Simulation summary

crystal, symmetry, case, theory, remark, calculated Eg [eV], experimental value
Zn4Cu3Ag, "R-3m, no. 166", -, DFT (LDA), -, 0.00, -
W2B3, "Imm2, no. 44", "(1 0 0) face, 6.1 Å slab", N12, -, 0.00, -
RhCu5, "P4/mmm, no. 123", "(1 1 0) face, 11.0 Å slab", DFT-HSE06, -, 0.00, -
InSbO3, "R-3, no. 148", "sheet, 1 layer thick", MS0, -, 3.61, -
Hf3S3Se2Te, Cm, -, r2SCAN+D3(BJ), -, 0.30, -
FrVTe2, "C2/c, no. 15", "(1 0 0) face, 11.3 Å slab", DFT-HSE06, -, 0.00, -
VPt7, "I4/mmm, no. 139", "(1 0 0) face, 9.7 Å slab", DFT-HSE06, -, 0.00, -
MgTe2, "Pnnm, no. 58", "(0 1 0) face, 14.1 Å slab", DFT-HSE06, -, 1.39, -
SrScAgSSe2, "Cmcm, no. 63", -, DFT-r2SCAN, -, 1.34, -
Nb2MnSi2, "P4/mbm, no. 127", "(1 0 0) face, 12.6 Å slab", DFT-r2SCAN, not the ground state, 0.00, -
Ca2LaY, "P4mm, no. 99", "(1 1 0) face, 5.3 Å slab", DFT-PBEsol, -, 0.00, -
Li2MgZrSeS3, "Pm, no. 6", -, GW (G0W0 from HSE06), -, 1.97, -
Ni6In2N, "Fm-3m, no. 225", "(1 1 1) face, 8.7 Å slab", DFT (LDA), -, 0.00, -
CaAg4Zn2, "I4/mmm, no. 139", -, HISS, -, 0.00, -
Co2NiCu3, "P3m1, no. 156", -, SCAN+rVV10, -, 0.00, -
Cs3IrF6, "C2/m, no. 12", "(0 1 0) face, 6.4 Å slab", HSEsol+SOC, -, 2.79, -
YbRu2Ge2, "I4/mmm, no. 139", -, HSEsol, -, 0.00, -
Cs2KIrF6, Fm-3m, "(110) surface, 6.4 Å film", DFT-HSE06, -, 3.37, -
Ag2PdF4, P21/c, -, OFR2, -, 1.07, -
TiSi2C3, "Imm2, no. 44", "(1 0 0) face, 9.4 Å slab", DFT-PBEsol, -, 0.81, -
antifluorite K2Po, -, "(1 1 1) face, 19.1 Å slab", WC, -, 1.60, -
Y8ON3, "C222, no. 21", -, DFT-r2SCAN, -, 0.00, -
YZnRhGe2, I-4m2, -, rMS-RPBEl, -, 0.00, -
NaCa3Bi2H, "Immm, no. 71", -, mBEEF, -, 1.18, -
Ti3W2Zn, -, "(110) film, about 9 Å thick, with Zr for the outermost Ti", DFT-HSE06, -, 0.00, -
Mo4InGeC2, "P-6m2, no. 187", "(11-20) face, 7.8 Å slab", DFT-PBEsol, -, 0.00, -
ZrAl2Si, "I4/mmm, no. 139", "(1 0 0) face, 9.6 Å slab", DFT-HSE06, -, 0.00, -
Ta2Se3, "P21/m, no. 11", "(1 1 0) face, 5.9 Å slab", DFT-HSE06, -, 0.35, -
SrAu2Al2, I4/mmm, "(100) surface, 8.6 Å film", DFT-HSE06, -, 0.00, -
Zn2SiO4, "I-42m, no. 121", "(1 0 0) face, 4.7 Å slab", DFT (LDA), -, 2.63, "bulk Zn2SiO4 (willemite, R-3): band gap 5.4 eV"
V3Ru5, "Pbam, no. 55", "(1 0 0) face, 13.0 Å slab", DFT-HSE06, -, 0.00, -
NiSe, P42/mnm, "(100) surface, 9.6 Å film", DFT-HSE06, -, 0.00, -